DFT results

compound	space group	method	result
Cu2FeGeS4	I-42m	r2SCAN	degree of spin polarisation of a current flowing in the best direction 0.0 %; largest altermagnetic band splitting 0.00 eV; average AM spin splitting 0.000 eV
CrRuO4	No. 14	r²SCAN+U	degree of spin polarisation of a current flowing in the best direction 0.0 %; largest altermagnetic band splitting 0.00 eV; average AM spin splitting 0.000 eV; E(lowest non-altermagnetic order) − E(lowest altermagnetic order) -28.5 meV per magnetic atom
NaLi(O2)2	C2	r2SCAN	degree of spin polarisation of a current flowing in the best direction 0.0 %; largest altermagnetic band splitting 0.00 eV; average AM spin splitting 0.000 eV; E(lowest non-altermagnetic order) − E(lowest altermagnetic order) -5.4 meV per magnetic atom
Sm2MnFeO6	No. 14	r2SCAN	degree of spin polarisation of a current flowing in the best direction 0.0 %; largest altermagnetic band splitting 0.00 eV; average AM spin splitting 0.000 eV; E(lowest non-altermagnetic order) − E(lowest altermagnetic order) -15.9 meV per magnetic atom